Calculated properties

Crystal; Case; Method; Si-Sb Wiberg bond order (bond to the leaving group); Intrinsic atomic orbital charge on the central Si [e]; Intrinsic atomic orbital charge on the leaving Sb [e]; Si-O Wiberg bond order (new bond)
intermediate in the aqueous oxidation of the Si-Sb bond of SiF3-SbH2 (a cluster model of antimony-doped silicon) by H2O2; "3 further explicit waters, etchant at 1 mol/L, multistep oxidation; at this point: adduct"; ωB97M-V/SMD//B3LYP-D4; 0.87; 1.64; 0.10; 0.52